amorphous InGaZnO4, reaction In-O + H2O → In-OH + H-O of one molecule with one In-O bond, at one 2.19 Å bond picked as typical, with the attacked In bonded to 6 O, and the leaving O to 4 In at angles of 108°, 112° and 139° to the bond | PBE0-D3(BJ) on r2SCAN+rVV10 geometries (remark: a learned potential made the glass) | theoretical gap of the cell at Γ (before the molecule comes): 3.42 eV | theoretical gap of the cell at Γ (with the molecule beside it, before it reacts): 3.43 eV
phosphosilicate glass (PSG) with P:Si = 1:8 (Si32P4O74 model), reaction P-O + NH3 → P-NH2 + H-O of one molecule with one P-O bond, P–O scission at a site chosen as representative, 1.56 Å bond, target P bound to 4 O, leaving-group O shared by 1 P and 1 Si with a bridging angle of 143° | PBE0-D3(BJ) on r2SCAN+rVV10 geometries (remark: the glass is a bond-switching model) | theoretical gap of the cell at Γ (before the molecule comes): 7.85 eV | theoretical gap of the cell at Γ (with the molecule beside it, before it reacts): 7.72 eV | theoretical gap of the cell at Γ (in the product): 7.49 eV
a-SiBCN (8 at.% H, Si28B24N54C8H10 supercell), reaction B-C + H2O → B-OH + H-C of one molecule with one B-C bond, scission of one typical 1.6 Å bond, first shell of attacked B: 2 N + 1 C, of departing C: 4 B, B–C–B angles involving this bond 108°, 118° and 119° | r2SCAN+rVV10 (remark: the glass is a bond-switching model; this glass's gap and easiest reactions may be those of defects) | theoretical gap of the cell at Γ (before the molecule comes): 2.25 eV | theoretical gap of the cell at Γ (with the molecule beside it, before it reacts): 2.25 eV | theoretical gap of the cell at Γ (at the transition state): 2.20 eV | theoretical gap of the cell at Γ (in the product): 2.23 eV
Hf2Si2O5N2 in non-crystalline form, reaction Hf-N + NH3 → Hf-NH2 + H-N of one molecule with one Hf-N bond, at one 2.01 Å bond picked for a low transition state and for a low product, with the attacked Hf bonded to 4 O and 2 N, and the leaving N to 2 Si and 1 Hf at angles of 121° and 138° to the bond | PBE0-D3(BJ) on r2SCAN+rVV10 geometries (remark: a learned potential made the glass; the attacked bond doesn't fully break) | theoretical gap of the cell at Γ (in the product): 5.31 eV
Si2N2O in non-crystalline form, reaction Si-N + HF → Si-F + H-N of one molecule with one Si-N bond, for one 1.73 Å bond between the attacked Si (bound to 3 O, 1 N) and the leaving N (bound to 3 Si, at 116° and 123° to the bond), selected for a low-energy transition state | PBE0-D3(BJ) on r2SCAN+rVV10 geometries (remark: a learned potential made the glass) | theoretical gap of the cell at Γ (before the molecule comes): 5.38 eV | theoretical gap of the cell at Γ (with the molecule beside it, before it reacts): 5.48 eV
amorphous TiO2, reaction Ti-O + H2O → Ti-OH + H-O of one molecule with one Ti-O bond, at one 1.92 Å bond picked for a low transition state, with the attacked Ti bonded to 5 O, and the leaving O to 3 Ti at angles of 105° and 114° to the bond | PBE0-D3(BJ) on r2SCAN+rVV10 geometries (remark: a learned potential made the glass; the attacked bond doesn't fully break) | theoretical gap of the cell at Γ (at the transition state): 4.97 eV | theoretical gap of the cell at Γ (in the product): 4.97 eV
amorphous SiCN:H with a hydrogen content of 39 at.% (simulation cell Si36N22C28H54), reaction Si-H + HF → Si-F + H2 of one molecule with one Si-H bond, at one 1.5 Å bond picked for a low product, with the attacked Si bonded to 1 H, 2 N and 1 C, and the leaving H to 1 Si | PBE0-D3(BJ) on r2SCAN+rVV10 geometries (remark: the glass is a bond-switching model) | theoretical gap of the cell at Γ (before the molecule comes): 5.49 eV | theoretical gap of the cell at Γ (with the molecule beside it, before it reacts): 5.56 eV | theoretical gap of the cell at Γ (at the transition state): 5.54 eV | theoretical gap of the cell at Γ (in the product): 5.52 eV
amorphous silicon nitride with 20 at.% incorporated H (SiN:H, simulated as Si44N62H26), reaction Si-H + H2 → Si-H + H2 of one molecule with one Si-H bond, a single 1.47 Å bond taken as typical, Si under attack has 1 Si–H and 3 Si–N bonds, leaving H is bonded to 1 Si | PBE0-D3(BJ) on r2SCAN+rVV10 geometries (remark: the glass is a bond-switching model) | theoretical gap of the cell at Γ (before the molecule comes): 6.01 eV | theoretical gap of the cell at Γ (with the molecule beside it, before it reacts): 6.06 eV | theoretical gap of the cell at Γ (at the transition state): 5.58 eV | theoretical gap of the cell at Γ (in the product): 6.01 eV
hydrogenated amorphous silicon carbonitride (SiCN:H) with 21% H (modelled as Si46N32C26H28), reaction Si-H + NH3 → Si-NH2 + H2 of one molecule with one Si-H bond, at one 1.49 Å bond picked for a low transition state, with the attacked Si bonded to 1 H and 3 N, and the leaving H to 1 Si | PBE0-D3(BJ) on r2SCAN+rVV10 geometries (remark: the glass is a bond-switching model; this glass's gap and easiest reactions may be those of defects) | theoretical gap of the cell at Γ (before the molecule comes): 3.19 eV | theoretical gap of the cell at Γ (with the molecule beside it, before it reacts): 3.22 eV | theoretical gap of the cell at Γ (in the product): 3.17 eV
fluorosilicate glass (SiOF) with 7% F (modelled as Si36F8O68), reaction Si-F + HF → Si-F + HF of one molecule with one Si-F bond, at one 1.58 Å bond picked for a low transition state, with the attacked Si bonded to F at 1.58, O at 1.60, O at 1.61 and O at 1.61 Å, and the leaving F to Si at 1.58 Å, the 2nd of 2 such | r2SCAN+rVV10 (remark: the glass is a bond-switching model) | theoretical gap of the cell at Γ (before the molecule comes): 6.45 eV | theoretical gap of the cell at Γ (with the molecule beside it, before it reacts): 6.41 eV | theoretical gap of the cell at Γ (at the transition state): 6.42 eV | theoretical gap of the cell at Γ (in the product): 6.45 eV
hydrogen-free silicon oxycarbide glass with 9 atomic percent carbon (simulated as Si42C10O64), reaction Si-O + HF → Si-F + H-O of one molecule with one Si-O bond, representative scissile bond of 1.6 Å, attacked Si center bearing 3 O and 1 C, departing O 2-fold coordinated by Si with a bond angle of 131° | PBE0-D3(BJ) on r2SCAN+rVV10 geometries (remark: the glass is a bond-switching model) | theoretical gap of the cell at Γ (before the molecule comes): 6.71 eV | theoretical gap of the cell at Γ (with the molecule beside it, before it reacts): 6.71 eV
glassy SiO_x at x = 1.5 (Si44O66 structural model), reaction Si-Si + H2O → Si-OH + H-Si of one molecule with one Si-Si bond, for one 2.31 Å bond taken as typical, between an attacked Si with 1 O and 3 Si nearest neighbours and a leaving Si with 3 O and 1 Si at 105°, 111° and 116° to the bond | PBE0-D3(BJ) on r2SCAN+rVV10 geometries (remark: the glass is a bond-switching model) | theoretical gap of the cell at Γ (before the molecule comes): 4.58 eV | theoretical gap of the cell at Γ (with the molecule beside it, before it reacts): 4.61 eV | theoretical gap of the cell at Γ (at the transition state): 4.29 eV | theoretical gap of the cell at Γ (in the product): 4.48 eV